DFT results

We ran rMS-RPBEl on a (010)-oriented surface of La2NiGaSi2 (Imm2, #44) (8.4-Å-thick slab) and found that its DOS within ~0.2 eV of EF is 0.549 states/eV per atom.

When the (10-10) surface of RhGe4 (P3121) (14.3 Å film) is calculated with r2SCAN, the DOS within ~0.2 eV of EF is 0.299 states/eV per atom.

When the (100) surface of Pd4CuIn (C2/m) (12.5 Å film) is calculated with HSE06, the DOS within ~0.2 eV of EF is 0.289 states/eV per atom.

We ran r2SCAN on a (001)-oriented surface of AuSnSb (P213, #198) (13.3-Å-thick slab) (remark: doubtful) and found that its DOS within ~0.2 eV of EF is 0.292 states/eV per atom.

When the (110) surface of TaPtZn2 (P4mm) (6.0 Å film) is calculated with r2SCAN, the DOS within ~0.2 eV of EF is 0.463 states/eV per atom.

We ran PBEsol+SOC on a (100)-oriented surface of ZrTa2C (Cmmm, #65) (4.8-Å-thick slab) and found that its DOS within ~0.2 eV of EF is 1.162 states/eV per atom.

We ran BEEF-vdW on TaV2Co5 (I4/mmm, #139) and found that its DOS within ~0.2 eV of EF is 1.003 states/eV per atom.

When the (110) surface of Pt3Sb2 (Ibam) (22.3 Å film) is calculated with r2SCAN, the DOS within ~0.2 eV of EF is 0.331 states/eV per atom.

When a (100)-oriented surface of YRh2Zn2 (P4/mbm, #127) (7.2-Å-thick slab) is calculated with HSE06, the DOS within ~0.2 eV of EF is 0.372 states/eV per atom.

We ran PBEsol on a (001)-oriented surface of Zr3Se4 (C2/m, #12) (11.8-Å-thick slab) and found that its DOS within ~0.2 eV of EF is 0.400 states/eV per atom.

When Ca2Cu2Ga (Immm, #71) is calculated with mBEEF, the DOS within ~0.2 eV of EF is 0.457 states/eV per atom.

We ran LDA on a (110)-oriented surface of RhCo4Ga5 (P4/mmm, #123) (4.1-Å-thick slab) and found that its DOS within ~0.2 eV of EF is 1.390 states/eV per atom, its near-EF spin polarization is -58.53 % and its largest single-site spin moment (m_max) is 0.694 μB.

When a (100)-oriented surface of Co4Pd3 (Immm, #71) (6.5-Å-thick slab) is calculated with PBEsol, the DOS within ~0.2 eV of EF is 0.918 states/eV per atom, the near-EF spin polarization is -58.45 % and the largest single-site spin moment (m_max) is 2.015 μB.

We ran r2SCAN on a (100)-oriented surface of Cu3In (I4/mmm, #139) (5.7-Å-thick slab) (remark: doubtful) and found that its DOS within ~0.2 eV of EF is 0.408 states/eV per atom.

When a (001)-oriented surface of CaInF6 (Fm-3m, #225) (17.2-Å-thick slab) is calculated with vdW-DF3-opt1, the DOS within ~0.2 eV of EF is 1.947 states/eV per atom.

When MnCuGa (P-62m, #189) is calculated with PBEsol, the DOS within ~0.2 eV of EF is 0.555 states/eV per atom, the near-EF spin polarization is -37.80 %, the G_VRH is 70.03 GPa, the E_VRH is 179.0 GPa, the single-crystal elastic constant C11 is 238.3 GPa and the single-crystal elastic constant C12 is 93.54 GPa.

When a (10-10)-oriented surface of Sr6RhSb2 (P-62m, #189) (7.5-Å-thick slab) is calculated with HSE03, the DOS within ~0.2 eV of EF is 0.538 states/eV per atom.

When a (001)-oriented surface of Y3Te2S2 (C2/m, #12) (7.2-Å-thick slab) is calculated with r2SCAN+rVV10, the DOS within ~0.2 eV of EF is 0.346 states/eV per atom.

We ran r2SCAN on a (010)-oriented surface of TaNb2W2Mo (Amm2, #38) (4.5-Å-thick slab) and found that its DOS within ~0.2 eV of EF is 1.173 states/eV per atom.

We ran HSE12 on the (110) surface of Sc5RhGa4 (P4/mmm) (9.3 Å film) and found that its DOS within ~0.2 eV of EF is 0.468 states/eV per atom.

We ran r2SCAN on a (100)-oriented surface of Sc5AsSe4 (Immm, #71) (5.7-Å-thick slab) and found that its DOS within ~0.2 eV of EF is 0.464 states/eV per atom.

When a thin (110)-oriented layer of Mg2Rh (with a thickness of about 11 Å) is calculated with LDA, the DOS within ~0.2 eV of EF is 0.462 states/eV per atom.

When a 2D sheet of GeTe (R-3m, #166) (4 ML) is calculated with LDA, the DOS within ~0.2 eV of EF is 0.056 states/eV per atom.

We ran HSE06 on the (001) surface of Sr3Pt4Ge2 (C2/m) (8.5 Å film) and found that its DOS within ~0.2 eV of EF is 0.397 states/eV per atom.